Computed values

CO2 adsorbed on the N-terminated (10-11) surface of ε-TaN was studied in detailed balance with unit sticking on rev-vdW-DF2 (remark: this method missed its lab check on binding energies), where its log10 of the desorption rate constant in s⁻¹ at 200 °C equals -10.5, its log10 of the desorption rate constant in s⁻¹ at 300 °C equals -5.7 and its log10 of the desorption rate constant in s⁻¹ at 400 °C equals -2.4.
Within detailed balance with unit sticking on optB88-vdW//rev-vdW-DF2, RhI3* on Al/Rh-terminated RhAl(110) (remark: the same calculation in rev-vdW-DF2 missed its lab check on binding energies; some starts fell apart, so it may be short-lived) is found to have a log10 of the desorption rate constant in s⁻¹ at 200 °C of -45.4, a log10 of the desorption rate constant in s⁻¹ at 300 °C of -34.4 and a log10 of the desorption rate constant in s⁻¹ at 400 °C of -26.7.
Within detailed balance with unit sticking on rev-vdW-DF2, CH3Cl adsorbed on Al-terminated Al3Ta(110) (remark: this method missed its lab check on binding energies) is found to have a log10 of the desorption rate constant in s⁻¹ at 200 °C of 11.4, a log10 of the desorption rate constant in s⁻¹ at 300 °C of 11.8 and a log10 of the desorption rate constant in s⁻¹ at 400 °C of 12.1.
Co(CO)4* on Si-terminated CoSi2(111) was studied in detailed balance with unit sticking on rev-vdW-DF2 (remark: this method missed its lab check on binding energies), where its log10 of the desorption rate constant in s⁻¹ at 200 °C equals -0.1, its log10 of the desorption rate constant in s⁻¹ at 300 °C equals 3.3 and its log10 of the desorption rate constant in s⁻¹ at 400 °C equals 5.6.